crystal  case  method  remark  log10 of the reactive sticking coefficient at 250 °C
methyl-functionalized amorphous SiO2 (model of SiOCH) with 2.8 Si-CH3/nm² and 1.4 OH/nm²  reaction O-H* + Ru(acac)3 → O-Ru(acac)2* + Hacac (Ru(acac)3 = tris(acetylacetonato)ruthenium) at a full inhibitor layer of (dimethylamino)trimethylsilane (bound by SiMe3(NMe2) + H* → SiC3H9* + C2H7N; 0.7 per nm²), 1.45 nm² cell, gas at 10 Pa  transition-state theory on optB88-vdW//r2SCAN+rVV10  not checked against measurements; an unconfirmed saddle; one patch of a glass that a learned potential made; the slab may have a lower form; with estimated vibrations  -12.5